Sr3Mg2Cu2P4 in P-3m1, temp. 300 K / DFT-r2SCAN / heat-carrier mean free path (median): 27 nm / median group velocity v_g of the heat carriers: 2.6 km s⁻¹ / median phonon scattering time for heat-carrying modes: 9.5 ps